Simulation summary

tetragonal SrWPO2 [P4/mmm, No. 123], under 4 GPa
functional: mBEEF
volume: 15 Å³ per atom